{"compound": "bixbyite In2O3", "space_group": "Ia-3, cubic", "system": "defect pair of Mo substituting for In and N substituting for O, defect charge +1, C1 point symmetry", "method": "r2SCAN", "bond length N-Mo (at the defect) [Å]": 1.781, "net spin moment [μB]": 1}